DFT results

Crystal	Symmetry	Case	Functional	Remark	Result	experimental value
Ba$_8$Sr$_8$ZrTi$_{15}$O$_{48}$	I4mm	-	r2SCANh	-	average volume per atom 12.5 Å3/atom	-
Mg$_2$CdZnO$_4$	I-42m	-	DD-RSH-CAM with spin-orbit coupling	-	calculated energy by which the lowest direct gap exceeds the band gap with the DD-RSH-CAM functional 0.00 eV	-
Sc$_6$Os$_7$Al$_{16}$	Fm-3m	-	DFT-r2SCAN	-	net magnetization 0.00 μB per atom	-
Y$_2$W$_3$Si$_4$	Pnma	-	DFT-r2SCAN	-	elongation of the Wulff shape 1.11; ECS flatness 1.009; percentage of total facet area from the dominant form in the equilibrium morphology 21 %; Wulff-shape surface energy Σγ_hkl A$_{hkl}$/ΣA_hkl 1.81 J m-2; 5 nm particle formation energy -0.305 eV per atom; sphericity of the equilibrium crystal shape 0.95	-
Ni$_5$B$_3$ (105) surface	I4/mcm	ISPIN = 1	DFT-r2SCAN	-	surface formation energy 2.38 J m-2	-
Na2BrCl	R-3m	-	r2SCAN+rVV10	-	ΔH$_f$ -1.97 eV per atom	-
Ce$_3$Al$_4$Si$_6$ (10-13) surface	P-3m1	-	DFT-r2SCAN	on (10−13), next to Ce and Si	r²SCAN barrier height ΔE‡ for dissociating adsorbed H$_2$ 0.76 eV; DFT-r2SCAN reaction barrier for H$_2$ dissociation starting from the free molecule and clean surface 0.61 eV; dissociative chemisorption energy of H$_2$ with fragments on neighbouring sites at the r²SCAN level 0.23 eV; H$_2$ dissociation TS energy (r2SCAN) 0.61 eV	-
ilmenite-type ZnGeO3	R-3	-	a search for hops corrected in HSE06 (with a learned potential, which alone relaxed some or all structures)	-	HSE06 diffusion barrier for interstitial copper along the most favourable path 0.854 eV	-
TaVI$_6$	P-31m	-	DFT-r2SCAN	-	shear modulus G 5 GPa; Young's modulus 13 GPa	-
MnSn3Ge8Te12	Cm	-	r2SCAN+rVV10	-	average volume per atom 28.4 Å3/atom	-
Ti$_2$In$_2$N	R-3m	-	the RPA on formation and cohesion (on r2SCAN's orbitals)	from hcp Ti and fcc In	E$_f$ (RPA) -0.84 eV per atom	-
chalcopyrite copper indium telluride	-	-	DFT-r2SCAN	-	clamped-ion permittivity ε$_∞$ computed with the r2SCAN functional 11.76	electronic permittivity 9.2 (chalcopyrite)
CaFe$_2$B$_6$	Immm	-	DFT-r2SCAN	-	average volume per atom 8.9 Å3/atom	-
bcc tungsten (110) surface	-	slab: large	the study of adsorption in BEEF-vdW (on RPBE's structures)	-	Bayesian error estimate for the CO adsorption energy (BEEF-vdW) 0.12 eV	-
Pd$_3$Se	Cmcm	-	r2SCAN+rVV10	-	average volume per atom 16.3 Å3/atom	-
Lu$_5$Ge$_3$ (0001) surface	P6$_3$/mcm	-	DFT-r2SCAN	-	surface formation energy 1.33 J m-2	-